Calculated properties

Task: estimate the r²SCAN result for ordered Mo₀.₇₅W₀.₂₅Pt₂ in #71.
Answer: density 18.29 g/cm³, mean distance to the nearest neighbour 2.607 Å, lattice constant a 4.463 Å, lattice constant b 7.727 Å, lattice constant c 10.70 Å and mean distance from Mo to its 14 nearest neighbours 2.870 Å

Q: What does HSE06+D3 give for Hf2TiSe6 in C2/m?
A: The density is 6.625 g/cm³, the mean distance to the nearest neighbour is 2.598 Å, the lattice constant a is 14.08 Å, the lattice constant b is 3.676 Å, the lattice constant c is 8.944 Å and the β of the conventional cell is 107.9 °.

Task: estimate the r²SCAN result for SrCaZr₂N₄ in #74.
Answer: density 5.450 g/cm³, mean distance to the nearest neighbour 2.329 Å, lattice constant a 6.762 Å, lattice constant b 9.614 Å, lattice constant c 6.863 Å and mean distance from Ca to its 6 nearest neighbours 2.540 Å

Q: What does r²SCAN give for Mg₆SSe₅ in #157?
A: The density is 3.103 g/cm³, the mean distance to the nearest neighbour is 2.521 Å, the lattice constant a is 7.245 Å, the lattice constant c is 6.743 Å and the mean distance from Mg to its 4 nearest neighbours is 2.552 Å.

Q: What does r²SCAN give for Hf₃Zr₃CoAlIn in #174?
A: The density is 9.152 g/cm³, the mean distance to the nearest neighbour is 2.767 Å, the lattice constant a is 7.977 Å, the lattice constant c is 3.325 Å, the mean distance from In to its 11 nearest neighbours is 3.099 Å and the mean distance from Al to its 11 nearest neighbours is 3.013 Å.

Q: What does PBEsol give for ordered In₀.₅Ga₀.₅S in #15?
A: The density is 4.459 g/cm³, the lattice constant a is 9.808 Å, the lattice constant b is 7.909 Å, the lattice constant c is 6.013 Å and the β of the conventional cell is 127.4 °.

Task: estimate the r²SCAN result for Ti₁₀ON in #2.
Answer: density 4.707 g/cm³, mean distance to the nearest neighbour 2.066 Å, lattice constant a 5.113 Å, lattice constant b 5.582 Å, lattice constant c 7.575 Å and mean distance from O to its 6 nearest neighbours 2.080 Å

Task: estimate the r²SCAN result for Nb₈Ni in #139.
Answer: density 8.595 g/cm³, mean distance to the nearest neighbour 2.782 Å, lattice constant a 9.636 Å, lattice constant c 3.337 Å and mean distance from Nb to its 12 nearest neighbours 2.956 Å